formula & case & method & remark & result \\
\hline
H-saturated Si(100)-2×1 (two H per dimer, one on each Si) & band of the antisymmetric C-H stretch of CH3 bonded to C (12 modes per cell) at the reacting site after the step Si-H* + Hf(NEt2)4 → Si-Hf(NEt2)3* + HNEt2, lateral cell size 1.2 nm² & rev-vdW-DF2 & the product may have lower forms & intensity-weighted mean harmonic frequency 3007 cm⁻¹ \\
(101) surface of α-cristobalite SiO$_2$ with 4.9 Q³ silanols/nm² & band of the skeletal bend at N bonded to two C and Hf (mixed with the rock of CH3 bonded to C; the highest in wavenumber of 3 such; one mode per cell) at the reacting site after the step O-H* + Hf(NEt2)4 → O-Hf(NEt2)3* + HNEt2, lateral cell size 1.6 nm² & r2SCAN+rVV10 & such values missed their lab check in r2SCAN+rVV10; the product may have lower forms & vibrational frequency in the harmonic approximation 569 cm⁻¹; harmonic wavenumber ν̃ of the deuterated analogue (D instead of H) 480 cm⁻¹ \\
amorphous Si$_3$N$_4$ with surface NH$_2$ (4.3 nm⁻²) and NH (4.3 nm⁻²) & band of the symmetric N-H stretch of hydrogen-bonded NH2 bonded to Si (mixed with the antisymmetric N-H stretch of weakly hydrogen-bonded NH2 bonded to Si; one mode per cell) at the reacting site before the step N-H* + HfCl4 → N-HfCl3* + HCl, lateral cell size 1.2 nm² & r2SCAN+rVV10 & such values missed their lab check in r2SCAN+rVV10; one small patch, and a learned potential made the glass & vibrational frequency in the harmonic approximation 3519 cm⁻¹ \\
α-GaN & S–vacancy complex (S$_{\mathrm{N}}$–V$_{\mathrm{Ga}}$), charge -2, Cs symmetry, local vibrational mode: the highest of 4, mainly a stretch of Ga-S, in a phonon gap & HSE06 at r2SCAN's lattice & its lab check passed, but had no case like this & vibrational frequency in the harmonic approximation 401 cm⁻¹ \\
bare Ir(111) & band of the antisymmetric C-H stretch of CH3 bonded to Si (4 modes per cell) at the reacting site after the step SiMe3* → SiMe2* + Me* (earlier: SiMe3(NMe2) dissociates at its bond to NMe2), 1.0 nm² cell & r2SCAN+rVV10 & such values missed their lab check in r2SCAN+rVV10; the product may have lower forms & intensity-weighted mean harmonic frequency 3060 cm⁻¹; anharmonic wavenumber ν̃_anh (Morse approximation) 2924 cm⁻¹; harmonic wavenumber ν̃ of the deuterated analogue (D instead of H) 2264 cm⁻¹ \\
amorphous InGaZnO4 with 6.9 OH per nm² & band of the umbrella of CH3 bonded to C (3 modes per cell) at the reacting site before the step O-SiH2(NHtBu)* + H2O → O-SiH2(OH)* + tBuNH2 (earlier: SiH2(NHtBu)2 binds at O-H and loses NHtBu as tBuNH2), 1.2 nm² cell & DFT-PBEsol & such values missed their lab check in r2SCAN+rVV10; one small patch, and a learned potential made the glass & intensity-weighted mean harmonic frequency 1330 cm⁻¹ \\
bare W(110) & gain peak (mostly the C-C stretch of CH bonded to two C and Ru) in the infrared difference spectrum (after less before, reacting groups only, field normal to the surface, 20 cm-1 line width) of the step RuCp2 → Ru(C5H5)* + C5H5*, 1.1 nm² cell & r2SCAN+rVV10 & such values missed their lab check in r2SCAN+rVV10; the product may have lower forms & vibrational frequency in the harmonic approximation 1131 cm⁻¹ \\
ZB InP & Sn–H complex (Sn$_{\mathrm{In}}$–H$_{\mathrm{i}}$), charge 0, C3v symmetry, local vibrational mode: the 3rd highest of 4, mostly of atoms other than the defect's H, 2-fold degenerate & PBEsol at r2SCAN's lattice & may lie within the host's longitudinal optical band & harmonic wavenumber for a supercell of 64 lattice sites with single-k-point sampling 341 cm⁻¹ \\